Compound & Space group & System & Functional & Result \\
\hline
HfTa4C5 & C2/m & uniaxially strained by -2.4% along [010] & DFT-PBE & density of states within about 0.2 eV of the Fermi level 0.269 states/eV per atom \\
Ti3Si3N8 & Pm & - & DFT-PBEsol & mean distance from the Ti site to its 4 nearest neighbours 1.904 Å \\